Calculated properties

* a free-standing (001) film of 8 cation layers cut from tetragonal (P42/nmc) HfO2, indexed on a 3.6 × 3.6 × 5.2 Å cell, with 2 H2O taken up on each face per 25 Å² cell: LDA on r²SCAN+rVV10 geometries (remark: not checked against measurements) energy of the crystal that it was cut from relative to the bulk monoclinic (P21/c) phase 114.6 meV per cation
* a free-standing (001) film of 6 cation layers cut from non-polar orthorhombic (Pbcn) ZrO2, indexed on a 5.0 × 5.6 × 5.2 Å cell, bare: PBEsol on r²SCAN+rVV10 geometries (remark: not checked against measurements) energy of the crystal that it was cut from relative to the bulk monoclinic (P21/c) phase 159.5 meV per cation
* free-standing (100) slab of polar orthorhombic (Pca21) Hf₀.₅Zr₀.₅O₂ with 3 cation layers, polar axis along c, alternating Hf and Zr planes, clean surfaces labeled by the as-cut polarization: LDA on r²SCAN+rVV10 geometries (remark: not checked against measurements) energy of the crystal that it was cut from relative to the bulk monoclinic (P21/c) phase 43.3 meV per cation